Computed values

Crystal, Space group, System, Theory, Remark, Result
Ta₂Re₂S₇Se, P3m1, -, r2SCAN+D3(BJ), -, density of states within about 0.4 eV of the Fermi level 0.527 states/eV per atom; spin polarisation near the Fermi level 11.90 %; largest spin moment on one atom 0.650 μB
Ca₂Na₂SeTeF₂, P4mm, -, HISS, -, bulk modulus 45 GPa
VPb₂I₆, C2/m, constrained to the VSn₂I₆ lattice, PBEsol+DMFT, -, calculated band gap 2.29 eV
BaLaHf₂O₅, P4/mmm, -, WC, -, density of states within about 0.2 eV of the Fermi level 0.198 states/eV per atom
Pd5PtAg2, P2/m, -, PET-OMAD-S (machine-learned potential), -, formation energy -0.02 eV/atom
HfZr₂WN₄, P2/m, -, DFT-HSE06, -, volume 11.3 Å³/atom
Cu₅Au, C2/m, -, DFT-PBEsol, -, density 11.51 g/cm³; mean distance to the nearest neighbour 2.557 Å; lattice constant a 4.495 Å; lattice constant c 4.467 Å; β of the conventional cell 109.2 °; mean distance from the Au site to its 12 nearest neighbours 2.607 Å
TaNbN2, Pmma, -, SCAN, -, density of states within about 0.2 eV of the Fermi level 0.176 states/eV per atom
SbGa₃P₃As, R3m, -, r2SCAN+SOC, -, volume 23.1 Å³/atom
A15 V3Ge, Pm-3n, +3.6% shear strain between [001] and [110], DFT-PBEsol, without LO-TO splitting, highest zone-center phonon 289 cm-1
Rb2NaZnF6, Fm-3m, -, WC, -, volume 15.1 Å³/atom
SrLaZnNbO₆, P1, constrained to the BaLaZnNbO₆ lattice, DFT-r2SCAN, without LO-TO splitting, highest zone-center phonon 738 cm-1
Cu₂InAlS₃Se, P1, -, DFT-PBEsol, -, hole mass (harmonic mean over directions) 0.389 m_e; shear modulus (Hill average) 29.24 GPa; Young's modulus (Hill average) 78.07 GPa; Poisson's ratio (Hill average) 0.335; longitudinal speed of sound in a polycrystal 5.072 km/s
Pt2Mo-type MoNi₂, -, -, SevenNet-l3i5 (machine-learned potential), -, lowest optical phonon at the zone centre (negative if imaginary) 105.8 cm⁻¹
LiRhIn₂, Fm3̄m, -, vdW-DF, -, density of states within about 0.2 eV of the Fermi level 0.446 states/eV per atom; mean Fermi velocity 7.779 10⁵ m/s
LuCoIrGe₂, I4̄m2, biaxially strained by -0.75% in the (001) plane, PET-OMat-S (machine-learned potential), -, volume 16.4 Å³/atom